Simulation summary

La2GeI2 in R-3m, P substituting for Ge (P_{Ge}), 1 in every 7 substituted / rVV10 (remark: doubtful) / ΔE_sub -1.7 eV
BiNbTi6 in Amm2, Sb substituting for Bi (Sb_{Bi}), 1 in every 4 substituted / r2SCAN+SOC (remark: doubtful: it includes the strain energy of another functional's geometry) / ΔE_sub -1.1 eV
α-KTe, rubidium dopant on a potassium site (site 1 of 2), sublattice concentration 1/18 / PET-OMat-S (machine-learned potential) / ΔE_sub 0.0 eV
Al5ZnS8 in F-43m, Se substituting for S (Se_{S}) (next to 3 Al and 1 Zn), 1 in every 32 substituted / HSE06 / ΔE_sub 0.5 eV
PuZn2 in Fd-3m, W substituting for Pu, 1 in 8 / LDA (remark: doubtful: it includes the strain energy of another functional's geometry) / ΔE_sub 2.1 eV
CaLa2CSn in P2/m, Ga substituting for Sn (Ga_{Sn}), 1 in every 6 substituted / r2SCAN+SOC (remark: doubtful: it includes the strain energy of another functional's geometry) / ΔE_sub 1.5 eV
AlCuAg2 in P4mm, Ga substituting for Al (Ga_{Al}), 1 in every 8 substituted / r2SCAN / ΔE_sub 0.3 eV
Cu2HgGeSe2Te2 in C2, I substituting for Te, 1 in 8 / r2SCAN+SOC (remark: doubtful: it includes the strain energy of another functional's geometry) / ΔE_sub 0.5 eV
Al4La in Immm, Y substituting for La (Y_{La}), 1 in every 5 substituted / r2SCAN (remark: doubtful: it includes the strain energy of another functional's geometry) / ΔE_sub 0.7 eV
Pb5MgSSe5 in P2/m, As substituting for Se (As_{Se}) (next to 6 Pb), 1 in every 10 substituted / rev-vdW-DF2 (remark: doubtful: it includes the strain energy of another functional's geometry) / ΔE_sub 1.5 eV
AlAg in Fmm2, Au substituting for Ag (Au_{Ag}) (site 2 of 4), 1 in every 12 substituted / PET-OMAD-S (machine-learned potential) / ΔE_sub -0.6 eV
cubic perovskite TaKO3, Li substituting for Ta (Li_{Ta}), 1 in every 8 substituted / WC (remark: doubtful: it includes the strain energy of another functional's geometry) / ΔE_sub 12.5 eV